First-principles data

## Si-doped Σ3 (111)[1-10] symmetric tilt grain boundary in bcc W, 1 solute atom per 0.70 nm²
DFT-PBEsol results
remark: only its sign in r2SCAN was checked against measurements
ΔW_sep per solute atom (Rice-Wang), solute at the most stable site of either fracture surface, negative for embrittlement: -0.56 eV

## interfacial Al in the Ru(0001)/bcc-Ta(110) coincidence-lattice supercell, 1 solute per 0.76 nm², 6:5 surface unit cell match, twist angle 19.5°, Ta strain 0.2% and -1.8%
DFT-PBEsol results
remark: the same calculation in r2SCAN missed its lab check; an idealized interface, with no sites tried inside the Ta; the conductor would break within itself first
Rice-Wang change in cleavage work per impurity atom (negative when embrittling), impurity left on the Ru side of the cleaved interface: -0.85 eV

## interstitial carbon atom at the commensurate interface between tetragonal WSi₂(110) and the Ta-terminated (0001) surface of WC-type TaN, area per solute 0.71 nm², supercell with 4:9 surface cells, rotation angle 0.2°, in-plane strains in TaN of 3.1% and 2.3%
DFT-PBEsol results
remark: the same calculation in r2SCAN missed its lab check; an idealized interface, with no sites tried inside the TaN; the conductor would break within itself first
Δ(2γ_int) per solute atom in the Rice-Wang model, solute on the TaN fracture surface (negative = embrittling): -0.63 eV

## O at the (10-12)[1-210] symmetric tilt grain boundary in hcp Ru, one solute atom per 0.69 nm²
DFT (r2SCAN) results
remark: only its sign was checked against measurements
ΔW_sep per solute atom (Rice-Wang), solute at the most stable site of either fracture surface, negative for embrittlement: -3.23 eV
work of separation with solute minus that without, per area (solute at the most stable site of either fracture surface): -0.76 J/m2